formula & symmetry & system & functional & remark & directionally averaged hole effective mass (harmonic mean) [mₑ] \\
\hline
SnSi4Ge5 & I-4m2 & +1.5% biaxial strain in the (001) plane & PBE & doubtful: the gap is so narrow that the bands may be inverted & 0.078 \\
GeSi2 & C2/m & - & r2SCAN & - & 0.203 \\
Pb2TiSnO6 & P4mm & - & PBE & - & 0.665 \\
ordered Sc1.5Al0.5BN3 & Cm & - & PBEsol & doubtful & 1.643 \\